Calculated properties

| formula | symmetry | system | method | remark | result |
|---|---|---|---|---|---|
| HfPd5 | P2/m, #10 | - | r2SCAN | - | lattice constant a 3.996 Å; lattice constant b 3.991 Å; lattice constant c 6.184 Å; density 12.64 g/cm³; mean distance to the nearest neighbour 2.773 Å; mean distance from Hf to its 12 nearest neighbours 2.793 Å |
| TiAs | P-6m2, #187 | -3% biaxial strain in the (0001) plane, other dimensions held | HSE06 | without LO-TO splitting | highest zone-center phonon 292 cm⁻¹ |
| ScInN2 | Pmm2, #25 | - | r2SCAN | - | electron effective mass 0.34 electron masses |
| YGaCO | R-3m, #166 | on the lattice of ScGaCO | HSE06 | without LO-TO splitting | highest zone-center phonon 776 cm⁻¹ |
| Ti3Ir2PdAl3 | P-62m, #189 | - | SevenNet-l3i5 (machine-learned potential) | - | elastic constant C44 41.94 GPa; Poisson's ratio (Hill average) 0.383; longitudinal speed of sound in a polycrystal 5.029 km/s; transverse speed of sound in a polycrystal 2.192 km/s; elastic Debye temperature 296.8 K |
| SbF3 | Ama2 | at 0.5 GPa | r2SCAN+D3(BJ) | - | lowest optical phonon at the zone centre (negative if imaginary) 63.21 cm⁻¹ |
| AuSn2Sb | R-3m, #166 | - | AM05 | - | computed band gap 0.00 eV |
| SrNb2Cu2 | I4/mmm, #139 | - | HSE06 | - | lowest optical phonon at the zone centre (negative if imaginary) -82.61 cm⁻¹ |
| Ti3Ir2CuGa2Al | Amm2, #38 | - | SevenNet-0 (machine-learned potential) | - | lowest optical phonon at the zone centre (negative if imaginary) 58.01 cm⁻¹ |
| Ni5PtB6 | Cm, #8 | - | PET-OMat-S (machine-learned potential) | without LO-TO splitting | highest zone-center phonon 741 cm⁻¹ |
| Re3Si4 | I4/mmm, #139 | at 4 GPa | r2SCAN | - | density of states within about 0.2 eV of the Fermi level 0.374 states/eV per atom |
| AlScO3 | P2_1/m, #11 | - | r2SCAN | - | mean distance from the Al site to its 7 nearest neighbours 2.111 Å |
| PbZn3S2Se2 | Cmm2, #35 | - | LDA | - | volume 22.4 Å³ per atom |
| SrSnWO6 | P312 | - | HSE06 | - | formation energy -2.24 eV per atom |
| Hf3TiCN2 | I4mm, #107 | - | SG4 | - | density of states within about 0.2 eV of the Fermi level 0.490 states/eV per atom |
| Mg2SnGeAs3P | P1, #1 | - | PBEsol | - | bulk modulus 56 GPa |
| Ga3AlBP5 | R3m, #160 | - | PBEsol | - | formation energy -0.29 eV per atom |
| In2GaAlO6 | P-6m2 | - | mTASK | - | electron effective mass 0.29 electron masses |
| TaMnFeSn | F-43m, #216 | - | r2SCAN+SOC | doubtful | electron effective mass 0.93 electron masses |
| Ca3LaAl8 | P3m1 | - | MACE-MPA-0 (machine-learned potential) | - | elastic constant C44 39.73 GPa; Poisson's ratio (Hill average) 0.231; longitudinal speed of sound in a polycrystal 6.123 km/s; transverse speed of sound in a polycrystal 3.620 km/s; elastic Debye temperature 429.2 K |
| Cu2HgSiS4 | Pc | - | HSE06 | - | lowest optical phonon at the zone centre (negative if imaginary) 40.68 cm⁻¹ |
| HfNiSn | P6_3/mmc, #194 | - | r2SCAN | - | density of states within about 0.2 eV of the Fermi level 0.818 states/eV per atom; Drude plasma energy (mean over directions) 4.614 eV; Drude plasma energy (in the basal plane) 3.079 eV; Drude plasma energy (along c) 6.702 eV; resistivity times mean free path, ρλ (mean over directions) 9.634 10⁻¹⁶ Ω m²; resistivity times mean free path, ρλ (in the basal plane) 26.38 10⁻¹⁶ Ω m² |
| Cu4Al3GaGe4 | I4mm | - | LAK | - | computed band gap 0.00 eV |
| Hf2ZrTaN4 | P3m1, #156 | - | r2SCAN | - | lattice constant a 3.101 Å; lattice constant c 10.98 Å; density 12.45 g/cm³; mean distance to the nearest neighbour 2.233 Å |
| Ga3SeS | P2/m | - | vdW-DF3-opt2 | - | density of states within about 0.2 eV of the Fermi level 0.276 states/eV per atom |
| Al2InBNP3 | Cm, #8 | - | PBEsol | - | bulk modulus 101 GPa |
| In4NSb3 | P3m1, #156 | - | mBEEF | - | density of states within about 0.2 eV of the Fermi level 0.167 states/eV per atom |
| Sr2Ag2AsPO8 | Amm2, #38 | +2% uniaxial strain along [010] | r2SCAN | - | lowest optical phonon at the zone centre (negative if imaginary) 33.99 cm⁻¹; mean electronic relative permittivity 3.278; long-wavelength refractive index (mean over directions) 1.810 |
| VZnAl2 | I-4m2, #119 | - | PBEsol | - | formation energy -0.18 eV per atom |
| W5Nb3 | P-4m2, #115 | - | WC | - | formation energy 0.16 eV per atom |
| Cu5Al | F-43m, #216 | - | PBEsol | without LO-TO splitting | highest zone-center phonon 400 cm⁻¹ |
| GaB4As4Sb | I-4, #82 | - | PET-OMAD-S (machine-learned potential) | - | volume 15.9 Å³ per atom |